crystal; symmetry; system; functional; computed band-gap energy [eV]; experimental value
monoclinic O4SiSn; P2; -2.4% biaxial strain in the (100) plane; DFT (PBEsol); 2.13; -
hexagonal barium tin oxide (BaSnO3); P6_3/mmc; -; HSEsol; 3.52; BaSnO3 (phase not stated): band gap = 2.99 eV (single crystal, 297 K, indirect, undoped, extrapolated absorption edge, optical absorption)